Computed values

According to r2SCAN, cubic Al₄Pd₃Ru (Im-3m, no. 229) has a cell volume per atom of 13.9 Å³/atom. According to HSE06, tetragonal Co₅MnP (P4/mmm, no. 123) has a density of states within about 0.2 eV of the Fermi energy of 0.338 states/eV per atom, a spin polarization ratio near the Fermi energy of -22.94 % and a maximum site-projected spin moment of 4.007 μ_B.